DFT results

orthorhombic Al8As6S3 (Cmc2_1)
functional: r2SCAN+rVV10
theoretical VBM–CBM gap: 2.46 eV

ScTi5N4 (C2/m), neutral N vacancy
functional: r²SCAN
total magnetic moment difference (cell with one vacancy minus perfect cell): 0.00 μB

orthorhombic vanadia (Pnma)
functional: r2SCAN+D4
compression modulus: 48 GPa
measured: V2O5 (Pmmn): bulk modulus = 50 GPa

Al2TiO5 (Cc), (11-2) surface
functional: r²SCAN
specific surface energy: 1.59 J/m^2

RhTi3V4S14 (P1)
functional: r²SCAN
enthalpy of formation: -1.23 eV per atom

rhombohedral TlFeCO6Se (R3)
functional: r2SCAN+U+rVV10
spin-spiral stabilization energy relative to the most stable collinear configuration: 2.5 meV per magnetic atom
spin-spiral twist rate q: 228 ° per nm
real-space periodicity of the spiral magnetic order: 16 angstrom
spin-spiral turn angle between the closest neighbors that turn, measured from collinear alignment: 60 deg

HfMo2O8 (Pmn21)
functional: HSE06
theoretical lowest direct bandgap: 4.95 eV

monoclinic La4O10 (C2/m)
functional: r²SCAN
volume: 15.4 Å3/atom

monoclinic IrSi2 (C2/m)
functional: PBEsol
enthalpy of formation: -0.59 eV per atom

monoclinic MnCuS2 (C2/m), (20-1) surface plane
functional: r²SCAN
specific surface energy: 0.41 J/m^2

trigonal Rh6Pt3Se16 (P3m1)
functional: r2SCAN+rVV10
theoretical density: 8.47 g/cm3
ΔE vs. competing phases: 52 meV/atom
cohesive energy per atom: 4.30 eV per atom
N(E_F): 0.34 per eV per atom

orthorhombic hafnium diantimonide (Cmcm)
functional: r2SCAN+rVV10
theoretical density: 9.52 g/cm3
ΔE vs. competing phases: 124 meV/atom
cohesive energy per atom: 4.46 eV per atom
N(E_F): 0.34 per eV per atom

rhombohedral V3Al2LiO8 (R-3m)
functional: r²SCAN
G: 94 GPa
modulus of elasticity in tension: 243 GPa

monoclinic lithium metavanadate (C2/c)
functional: PBEsol, with faces that a learned potential relaxed and DFT didn't
energy of formation of a 5 nm nanocrystal based on surface slabs optimised with an ML potential instead of DFT: -2.328 eV per atom

orthorhombic Ba3SiO (Pnma)
functional: r2SCAN+rVV10
theoretical density: 4.86 g/cm3
ΔE vs. competing phases: 115 meV/atom
cohesive energy per atom: 4.20 eV per atom

Na2InGaSe4 (P2/m)
functional: HSE06
enthalpy of formation: -0.92 eV per atom

tetragonal Ni16La7 (I-42m)
functional: r²SCAN
G: 28 GPa
modulus of elasticity in tension: 76 GPa

tetragonal RhLa5Te4 (P-42m)
functional: r2SCAN+rVV10
volume: 32.6 Å3/atom

orthorhombic CoMn5N2 (Cmmm)
functional: r²SCAN
compression modulus: 124 GPa

orthorhombic tin(IV) sulfide (Ibam)
functional: HSE06
theoretical lowest direct bandgap: 3.03 eV
measured: SnS2 (CdI2 type, P-3m1): smallest direct gap = 2.88 eV (single crystal, forbidden direct transitions, optical absorption)

monoclinic Mg6Ca12Sb4As2S9 (C2/m), (13-4) surface plane
functional: r2SCAN+rVV10
specific surface energy: 0.69 J/m^2

rhombohedral Bi2YTe4 (R-3m)
functional: r2SCAN+rVV10
volume: 34.9 Å3/atom

tetragonal Al7GaSc4Lu4O24 (I4_1/a)
functional: HSE06
ε_s: 26.3

tetragonal AgZr2H3 (P4/nmm), (102) surface plane
functional: r²SCAN
E_vac − E_F: 3.96 eV

orthorhombic Bi2Ba9Te6 (Cmcm)
functional: HSE06
theoretical lowest direct bandgap: 1.23 eV
theoretical band gap with SOC: 0.97 eV

orthorhombic GaNiSm (Pnma), (101) surface plane
functional: RPBE
remark: on (101), nearest to Ni
DFT-RPBE N2 dissociation barrier relative to the adsorbed molecule: 1.08 eV
dissociative adsorption barrier of gas-phase N2 (RPBE): 0.59 eV
RPBE energy of N2 fragments coadsorbed on neighboring sites: -0.38 eV
E_TS for N2 dissociation in RPBE: 0.59 eV

La2TbAu2As4 (Cm)
functional: r²SCAN
enthalpy of formation: -1.18 eV per atom

Cd3BeS4 (I-42m), (102) surface
functional: r²SCAN
IP: 6.38 eV

tetragonal HfCu2Rb2Se4 (P4_2/mcm)
functional: r²SCAN
magnetic moment per atom: 0.00 μ_B/atom

tetragonal ReWNb4B4 (P4/m)
functional: r²SCAN
theoretical VBM–CBM gap: 0.00 eV

orthorhombic Ni3CoAs4 (Pmma)
functional: r²SCAN
theoretical density: 7.97 g/cm3
ΔE vs. competing phases: 36 meV/atom
cohesive energy per atom: 4.03 eV per atom
N(E_F): 0.53 per eV per atom

Sc2Ti3C2N3 (I4/mmm), (001) surface
functional: r²SCAN
specific surface energy: 1.23 J/m^2